Computed values

oP10-iron tetraboride
functional: DFT (PBEsol)
DOS within ~0.2 eV of EF: 0.331 states/eV per atom

SiGe5N8 (space group I-4, No. 82)
functional: DFT (PBEsol)
conduction-band effective mass: 0.26 mₑ

Mo2WNbSe8 (space group P-6m2, No. 187)
functional: r²SCAN+rVV10
DOS within ~0.4 eV of EF: 0.225 states/eV per atom

SnSiO4 (space group Cmmm, No. 65), In replacing Sn, 1-in-4 replacement
functional: WC
calculated largest energy gap near the Fermi level: 2.271 eV
calculated energy separation between the highest filled and lowest empty states: 0.000 eV

RuSbAs (space group Pmn21, No. 31), Mn replacing Ru, ε_biaxial = -1%, strain plane (010) in the ordered-cell basis, Mn doping level 25%
functional: HSE06 hybrid DFT
calculated energy separation between the highest filled and lowest empty states: 0.000 eV
net μ_spin per cell: 3 μB
largest local spin magnetic moment μ_spin: 3.463 μB

In3P2As (space group I-4m2), (100) surface, 6.4 Å film
functional: PBE+D3(BJ)
electron affinity: 4.5 eV

SnHfZrPb3O9 (space group Cm, No. 8)
functional: r2SCAN meta-GGA
remark: doubtful
conduction-band effective mass: 0.37 mₑ

MoTiN2 (space group P-6m2, No. 187), (11-20)-oriented surface, t_film = 8.6 Å
functional: r²SCAN+rVV10
remark: doubtful: it includes the strain energy of another functional's geometry
γ_surf: 3.2 J m⁻²

1T-tin diselenide (space group P-3m1, No. 164), sheet, N = 4 layers
functional: HSE06@PBE
valence band maximum below the vacuum level: 6.3 eV

YAl3N4 (space group C2/m), Cd substituting for Al (6-fold site), 1 in 12
functional: r²SCAN+rVV10
remark: doubtful: the moment doesn't fit the electron count, so bands are partly filled on this k-mesh
net μ_spin per cell: 0.881 μB
largest local spin magnetic moment μ_spin: 0.085 μB

alpha-cristobalite silica, (001)-oriented surface, t_film = 8.8 Å
functional: DFT (PBEsol)
γ_surf: 2.0 J m⁻²
lab value: SiO2 (amorphous, fused silica): mean surface energy = 0.3 J/m² (approximate, solid-vapour)

TiLa2MgO6 (space group R-3, No. 148), (11-20)-oriented surface, t_film = 11.1 Å
functional: DFT (PBE)
electron affinity: 2.8 eV

ZnMgAl4O8 (space group F-43m, No. 216)
functional: DFT (PBE)
mean electronic dielectric constant ε∞: 3.263
isotropically averaged refractive index n(λ → ∞): 1.806
ne − no: 0.000

NiPdSi (space group P-62m, No. 189), (10-10)-oriented surface, t_film = 21.3 Å
functional: DFT (PBEsol)
E_vac − EF: 4.7 eV

TaAlCSi (space group R3m)
functional: DFT (PBE)
DOS within ~0.4 eV of EF: 0.274 states/eV per atom

SnInAg (space group P3m1, No. 156)
functional: PET-OMAD-S (machine-learned potential)
C44: 22.43 GPa
Voigt-Reuss-Hill Poisson ratio ν_VRH: 0.408
polycrystalline longitudinal elastic wave velocity vl: 2.972 km/s
polycrystalline shear wave velocity: 1.171 km/s
Debye temperature ΘD from the average sound velocity: 139.7 K

ScAlO3 (space group R32), N substituting for O (next to 2 Al and 2 Sc), 1 in 24
functional: DFT (PBE)
calculated largest energy gap near the Fermi level: 3.030 eV
calculated energy separation between the highest filled and lowest empty states: 0.802 eV

NaRbO2 (space group Pmmn, No. 59)
functional: r2SCAN meta-GGA
formation energy: -1.1 eV/atom

Cu2ZrSc (space group P4/mmm, No. 123), (110)-oriented surface, t_film = 9.0 Å
functional: DFT (PBEsol)
E_vac − EF: 3.7 eV

Cd2SSe (space group P4/mmm), (110) surface, 11.0 Å film
functional: DFT (PBEsol)
remark: doubtful: the gap is so narrow that the bands may be crossed or inverted
calculated energy gap: 0.0 eV

insoluble anhydrite (calcium sulfate), neutral vacant S site, supercell size: 36 atoms
functional: DFT-LDA
net μ_spin per cell: 6 μB
largest local spin magnetic moment μ_spin: 1.429 μB

MoWTe4 (space group Pmma, No. 51), sheet, N = 3 layers
functional: HSE06@PBE
valence band maximum below the vacuum level: 4.8 eV

PbSnS2 (space group C2/m), (100) surface, 20.6 Å film
functional: DFT (PBE)
γ_surf: 0.3 J m⁻²

ZrTiN2 (space group R-3m), (11-20) surface, 9.3 Å film
functional: DFT (PBEsol)
E_vac − EF: 2.8 eV

AlBN2 (space group Pmc21, No. 26), (010)-oriented surface, t_film = 5.0 Å
functional: DFT (PBEsol)
valence band maximum below the vacuum level: 5.2 eV

BiSbSTe2 (space group C2/m), (010) surface, 6.3 Å film
functional: DFT-LDA
valence band maximum below the vacuum level: 4.9 eV

SnGe7Si2 (space group R3m, No. 160)
functional: DFT (PBEsol)
cell parameter a: 4.035 Å
c lattice constant: 49.57 Å

MoWO6 (space group Amm2, No. 38), sheet, layer count 1
functional: SCAN
remark: doubtful
electron affinity: 8.0 eV

PbSn3Cs4Br12 (space group Im-3m, No. 229)
functional: PET-OMat-S+D3(BJ) (machine-learned potential)
mean atomic volume: 40 Å^3/atom

NiTiGe (space group Pnma, No. 62), neutral vacant Ni site, vs. pure elements, 24 atoms/cell
functional: DFT (PBEsol)
E_f: 1.8 eV

SnNiTi2 (space group Ama2, No. 40), (100)-oriented surface, t_film = 4.6 Å
functional: DFT (PBEsol)
E_vac − EF: 4.3 eV

Co4GeSi3 (space group R3, No. 146), neutral Co-on-Ge antisite defect, vs. pure elements, 32 atoms/cell
functional: DFT (PBEsol)
E_f: 1.3 eV